Compound, Space group, Case, observed, Functional, Result
RaAgAuGeS4, P21, -, -, r²SCAN, formation energy -0.9 eV per atom
wurtz-stannite CZSiS, -, -, -, r²SCAN, formation energy -0.7 eV per atom
Mn2CoAs3(10-10) surface, P-3m1, -, -, r²SCAN, surface energy 1.0 J/m²
CoGa5O9, C2/m, -, -, r²SCAN, volume 10 Å³ per atom
MnFeAl4, P4/mmm, NM calculation, -, r²SCAN, density 4.77 g/cm³; cohesive energy 3.87 eV/atom; states at Fermi level 1.206 per eV per atom
NbFeSi2, Pbam, (021) surface, -, r²SCAN, work function 4.6 eV
9R-carborundum, -, -, "SiC (α, hexagonal, P63mc): hole mass = 1 m_e", "r²SCAN, averaged at 300 K, over all directions", mean hole mass 1.07 mₑ
Ba2Nb5HO9, P4/mmm, -, -, r²SCAN, net magnetic moment 0.0 μB per atom